Calculated properties

Q: What does HSE06 give for monoclinic I₃InSn (space group C2/m)?
A: The calculated band gap is 2.10 eV.